Simulation summary

Within DFT-HSE06, the Ta_Pu defect in SrPuO₄ (R3̄m) (25% Ta doping) is found to have a net spin moment of the cell of 5 μB and a largest spin moment on one atom of 2.073 μB. Within PET-MAD-S 1.6 (machine-learned potential), CaYPt₄Sn₂ (P6̄m2) is found to have a lowest optical phonon at the zone centre (negative if imaginary) of 52.62 cm⁻¹. The Ga_Be defect in CsBeCuS₂ (Cmme) (substitution level 1/8) was studied in DFT-r2SCAN, where its lattice constant a equals 5.640 Å, its lattice constant b equals 13.41 Å, its lattice constant c equals 6.030 Å, its mean distance from the doped site to its 4 nearest neighbours equals 2.347 Å and its change in volume per atom equals 1.502 %. The S_Cl defect in Sr₂CN₂ClBr (Cm) (substitution level 1/6) was studied in DFT-r2SCAN (remark: doubtful: two programs disagree under PBEsol), where its largest spin moment on one atom equals 0.759 μB. Within DFT-HSE06, the (010) facet of Ga₃Al₂NP₄ (Cm) (film thickness 7.5 Å) is found to have an ionization energy of 6.1 eV. Within revTPSS, AgBO₂ (I4̄2d) is found to have a mean electron effective mass of 0.46 m_e. Within LDA+SOC, CdPSe2S (C2/m) is found to have a mean electron effective mass of 0.21 m_e. VAs₄ (C2/c) was studied in SevenNet-0 (machine-learned potential), where its formation energy equals -0.2 eV/atom. The (010) facet of MgCdHgTe₃ (Cm) (film thickness 4.6 Å) was studied in DFT-r2SCAN, where its electron affinity equals 3.4 eV. The (112̄0) facet of Sr₂RhZn (R3m) (film thickness 8.6 Å) was studied in DFT-r2SCAN, where its surface energy equals 0.7 J/m2. An ultrathin sheet of Hf₂Zr₂VSe₁₀ (C2/m) (thickness 1 layer) was studied in SOGGA, where its work function equals 5.5 eV. Within DFT-HSE06, the (100) facet of RhAsS (Pmn2₁) (film thickness 9.1 Å) (remark: doubtful) is found to have a work function of 5.1 eV. Within DFT-r2SCAN, the S_P defect (site 2 of 4) in Ga₃Al₄P₄As₃ (R3m) (substitution level 1/12) is found to have a substitution energy of 0.6 eV. Within optB88-vdW, Ag substituting for Zn in TiNbZn4 (F-43m) (1 in 16) is found to have a density of states within about 0.4 eV of the Fermi level of 1.018 states/eV per atom. Sc₃CoAg₂ (Cmmm) was studied in DFT-PBEsol, where its volume equals 18 Å³/atom. Within DFT (LDA), the Sb_Mo defect (site 2 of 2) in TiMo₂TaSe₈ (Pmm2) (substitution level 1/8) (remark: doubtful: it includes the strain energy of another functional's geometry) is found to have a substitution energy of 2.9 eV. The (100) facet of Na₂TlPO₄ (I4̄2m) (film thickness 5.6 Å) was studied in PBEsol+D3(BJ), where its ionization energy equals 5.1 eV. Within N12, the P_O defect (next to 1 In and 2 Ta) in monoclinic InTaO₄ (6.25% P doping) is found to have a net spin moment of the cell of 1 μB and a largest spin moment on one atom of 0.298 μB. Within DFT-PBEsol, the Mg_Ni defect in hexagonal perovskite BaNiO₃ (substitution level 1/6) is found to have a substitution energy of -0.9 eV. Within PET-MAD-S 1.6 (machine-learned potential), Rb2GeClIBr2 (Immm) (remark: doubtful: the cell and its end members may not have kept one structure) is found to have an energy of mixing from Rb2GeClBr3 and Rb2GeClI3 in the Immm structure of 30.57 meV/atom. A film with its surfaces parallel to the (010) planes of FeCo₂B (about 10 Å thick, with manganese in place of the outermost cobalt) was studied in DFT-r2SCAN, where its work function equals 3.8 eV. Within AM05, the Si_As defect in Ba₂Ag₂AsSb (P6̄m2) (substitution level 1/4) (remark: doubtful: it includes the strain energy of another functional's geometry) is found to have a substitution energy of 1.4 eV. The (112̄0) facet of Ru₂Ni₃Cu₂ (R3̄m) (film thickness 5.2 Å) was studied in DFT-r2SCAN, where its density of states within about 0.2 eV of the Fermi level equals 0.920 states/eV per atom, its spin polarisation near the Fermi level equals -26.64 % and its largest spin moment on one atom equals 0.940 μB. Within BEEF-vdW, neutral antisite vanadium on the cobalt sublattice (4-fold site) in Co₄NiVS₈ (R3m) (28-atom supercell, referenced to the pure elements) (remark: doubtful: it includes the strain energy of another functional's geometry) is found to have a formation energy of -0.3 eV.